First-principles data

compound, space group, method, calculated band gap Eg [eV]
monoclinic FeF2, No. 12, r2SCAN+U, 2.80